We ran r2SCAN molecular dynamics on the recoil ejection of OH from the surface of initially bare monoclinic HfO2(-111), then modified (added HBr: 0.8 per nm²) (kick along the outward normal to the group OH as a whole, which has 2 O-Hf bonds to the surface and whose O lies 1.11 Å below the highest atom, 1.31 nm² cell at 0 K, one trajectory after a recoil of 7.527 eV) and found that its gain in potential energy (at 69.89 fs) is 6.22 eV.

When the recoil ejection of SiI from the surface of Si(111), with one H on each top Si atom, then modified (H replaced by I: 5.2 per nm²) (kick along the outward normal to the group SiI as a whole, which has 3 Si-Si bonds to the surface and whose Si lies 2.45 Å below the highest atom, 1.15 nm² cell at 0 K, one trajectory after a recoil of 29.17 eV) is calculated with r2SCAN molecular dynamics, the gain in potential energy (at 8.77 fs) is 0.82 eV, the gain in potential energy (at 17.8 fs) is 2.52 eV, the gain in potential energy (at 26.93 fs) is 4.05 eV, the gain in potential energy (at 36.19 fs) is 5.11 eV, the gain in potential energy (at 45.59 fs) is 5.90 eV and the gain in potential energy (at 55.16 fs) is 6.67 eV.

When one impact of a neutral 25 eV Ar atom on initially bare W(110), after adding 14.2 F per nm² (incident along the normal, aimed at a point 0.1 Å from the highest W atom, on a line that passes 1.27 Å from F 1.6 Å above the top and 1.48 Å from F 1.6 Å above the top, slab at 0 K, depths below the host's highest atom, negative above it) is calculated with r2SCAN molecular dynamics (remark: one trajectory, not a mean), the gain in potential energy (at 55 fs) is 9.16 eV, the gain in potential energy (at 74 fs) is 13.48 eV, the gain in potential energy (at 92.6 fs) is 14.96 eV, the gain in potential energy (at 113.1 fs) is 14.00 eV and the gain in potential energy (at 154.3 fs) is 14.60 eV.

When one impact of a neutral 15 eV Ar atom on Cl-terminated Si0.5Ge0.5(100)-(2×1) (one Cl per dimer atom) (incidence 0° from the normal, target 0.1 Å from the outermost atom, Cl, straight path 0.10 Å from Cl elevated 2.0 Å above the top and 0.75 Å from Ge at the top, T_slab = 0 K, depth counted down from the host's highest atom, negative above) is calculated with r2SCAN molecular dynamics (remark: one trajectory, not a mean), the gain in potential energy (at 81 fs) is 5.52 eV, the gain in potential energy (at 123 fs) is 9.64 eV and the gain in potential energy (at 501 fs) is 6.12 eV.